Calculated properties

ZnNbVO6 (space group Cm) by HSE06 => density 4.797 g/cm³, mean distance to the nearest neighbour 1.793 Å, lattice constant a 9.542 Å, lattice constant b 3.653 Å, lattice constant c 6.553 Å, β of the conventional cell 112.3 °
tetragonal AgCd2Pd5 (space group #139) by MVS => density of states within about 0.2 eV of the Fermi level 0.527 states/eV per atom
trigonal C6Mo2Si3V (space group #156), +3% uniaxial strain along [1-100] by LDA => density of states within about 0.4 eV of the Fermi level 0.325 states/eV per atom
hexagonal FePdS2 (space group #187), at 4 GPa by GGA-PBEsol (remark: doubtful) => net moment 0.21 μB per atom
monoclinic N3TaZn2 (space group #12) by r²SCAN => volume 10.5 Å³ per atom
trigonal Se10V4Zr (space group #164) by HSE06 => net moment 0.27 μB per atom
tetragonal As3Nb2PSi4V2 (space group #107) by r²SCAN+SOC => energy of formation -0.55 eV per atom
Y2Ni2O7 (space group Fd-3m) by GGA-PBEsol => Poisson's ratio (Hill average) 0.277, longitudinal speed of sound in a polycrystal 7.739 km/s, transverse speed of sound in a polycrystal 4.296 km/s, elastic Debye temperature 648.2 K
trigonal F6Mn2Pb (space group #162) by SevenNet-l3i5 (machine-learned potential) => bulk modulus 63 GPa
orthorhombic AuGe2Sr (space group #63), +2% biaxial strain in the (001) plane by MACE-MPA-0 (machine-learned potential) => volume 24.1 Å³ per atom
monoclinic AlLaSe2 (space group #8), at 6 GPa by HSE06 (remark: doubtful) => calculated band gap 0.71 eV
orthorhombic BiCu (space group #51), +2% biaxial strain in the (001) plane, other dimensions held by LDA => calculated band gap 0.00 eV [experiment: unstrained BiCu (phase not stated): band gap 0 eV (a metal, no gap)]
orthorhombic CH4N2O (space group #62), at 4 GPa by HSE06+BSE => binding energy of the lowest direct exciton 1.763 eV, energy of the lowest bright exciton 5.764 eV, refractive index at 589 nm with excitons 1.768
rhombohedral BiLu3O6 (space group #148) by r²SCAN => volume 14.9 Å³ per atom
rhombohedral KLiSbTl (space group #160) by GGA-PBEsol (remark: doubtful) => static permittivity 16.8
tetragonal HfMoPdTi (space group #99) by mBEEF => energy of formation -0.50 eV per atom